| Formula | Case | Functional | Remark | Result |
|---|---|---|---|---|
| Mn substituting for Al at the coincidence interface of Al-terminated θ-CuAl2(001) with N-terminated WC-type TaN(0001) | one solute atom per 1.08 nm², matched at 3:15 surface cells, rotated by 15°, TaN strained by 0.1% and -3.7% | DFT (PBEsol) | not checked against measurements; an idealized interface, with no sites tried inside the TaN | segregation energy from a substitutional site in bulk CuAl2 (negative if bound) (most stable site) -0.81 eV |
| Co replacing Cu at the coincidence interface between the Al-terminated (001) face of θ-phase CuAl2 and a graphene bilayer | 1 solute atom/1.08 nm², supercell matching 3:20 surface cells, rotation θ = 15°, ε(graphene) = 3.5%, -0.4% | r²SCAN+rVV10 | not checked against measurements; an idealized interface, with no sites tried inside the graphene | segregation energy from a substitutional site in bulk CuAl2 (negative if bound) (most stable site) -0.09 eV |
| Ta on Cu sites at the (211) twin boundary in θ-CuAl2 | 1 solute atom per 0.74 nm² | RPBE | not checked against measurements; a lower, rearranged form isn't counted | segregation energy from a substitutional site in bulk CuAl2 (negative if bound) (most stable site) -0.75 eV |
| Ti substituting for Al at the coincidence interface of Al-terminated θ-CuAl2(001) with Ti(0001) | most open Al lattice site, one substitutional solute per 1.08 nm² of interface, 3:15 surface-cell coincidence, 15° rotation between lattices, Ti strain 0.1% / -3.6% | DFT (r2SCAN) | not checked against measurements; an idealized interface, with no sites tried inside the Ti; the partner has distorted; the host has moments that may be an artifact; the interface was relaxed in a higher electronic state | segregation energy from a substitutional site in bulk CuAl2 (negative if bound) 0.58 eV |
| Ru substituting for Cu at the coincidence interface of Al-terminated θ-CuAl2(001) with O-terminated α-quartz SiO2(0001) | on the most loosely packed Cu site, 1.08 nm²/solute, 3:5 matched surface cells, rotated 15°, SiO2 strained by 3.5%/-0.4% | DFT (r2SCAN) | not checked against measurements; an idealized interface, with no sites tried inside the SiO2; the partner has distorted | segregation energy from a substitutional site in bulk CuAl2 (negative if bound) -0.72 eV |